According to r2SCAN, a neutral Se vacancy (site 2 of 2) in CsRbY2Se4 in P-6m2 (32-atom cell, from the pure elements) has a defect formation energy of 5.04 eV.
At the PBEsol level, neutral Zn on the Cd site (site 2 of 4) in Cd₄HgTe₆Zn in No. 8 (36-atom simulation cell, with respect to the elemental phases) shows a defect formation energy of 0.05 eV.
According to MACE-MPA-0 (machine-learned potential), a neutral Li-on-La antisite in LiLa2ReO6 in P21/c (40-atom cell, from the pure elements) has a defect formation energy of 3.45 eV.
At the HSE06 level, a neutral vacant Rh site in CaRh₃Sn₂ in No. 183 (36-atom simulation cell, with respect to the elemental phases) (remark: doubtful: it includes the strain energy of another functional's geometry) shows a defect formation energy of 1.51 eV.
According to PBEsol, a neutral Sn-on-Pb antisite (next to 6 Se) in Pb2Sn8Se5Te5 in P1 (40-atom cell, from the pure elements) has a defect formation energy of 0.23 eV.
At the PBEsol level, a neutral Si interstitial in Ge₅Si in No. 10 (silicon-rich, 72 atoms/cell) (remark: doubtful) shows a defect formation energy of 3.13 eV.
At the r2SCAN level, neutral Ir on the Zn site (site 3 of 4) in CuIrZn₆ in No. 25 (32-atom simulation cell, with respect to the elemental phases) shows a defect formation energy of 0.13 eV.
According to r2SCAN, a neutral Se interstitial in Y8BiTe4Se3 in R-3m (32-atom cell, from the pure elements) has a defect formation energy of 0.71 eV.
According to LDA, neutral In on the Sc site (site 2 of 2) in GaIn₃N₆Sc₂ in No. 6 (24-atom simulation cell, with respect to the elemental phases) (remark: doubtful: it includes the strain energy of another functional's geometry) has a defect formation energy of 4.32 eV.
According to PBEsol, a neutral vacant Cu site in Ca₃Cu₂Sb₄Zn₂ in No. 164 (44-atom simulation cell, with respect to the elemental phases) has a defect formation energy of 0.20 eV.
According to PBEsol, neutral Pd on the Ta site in Pd₉TaZn₂ in No. 123 (48-atom simulation cell, with respect to the elemental phases) has a defect formation energy of 2.53 eV.
According to BEEF-vdW, a neutral interstitial H atom in BPd₆SiSr₂ in No. 12 (30-atom simulation cell, with respect to the elemental phases) (remark: doubtful: it includes the strain energy of another functional's geometry) has a defect formation energy of 0.46 eV.
According to r2SCAN, a neutral vacant Si site (site 2 of 3) in Ca₂Pt₃Si₄Ta in No. 115 (40-atom simulation cell, with respect to the elemental phases) has a defect formation energy of 1.35 eV.
According to PBEsol, a neutral vacant Br site in Br₂Cl₂MgRb₂ in No. 139 (35-atom simulation cell, with respect to the elemental phases) has a defect formation energy of 4.08 eV.
According to HSE06, a neutral interstitial N atom in Al₃AuRh₂Zr₃ in No. 189 (27-atom simulation cell, with respect to the elemental phases) (remark: doubtful: it includes the strain energy of another functional's geometry) has a defect formation energy of -0.83 eV.
According to r2SCAN, a neutral Al-on-W antisite in Nb2WAlC2 in P63mc (48-atom cell, from the pure elements) has a defect formation energy of 0.52 eV.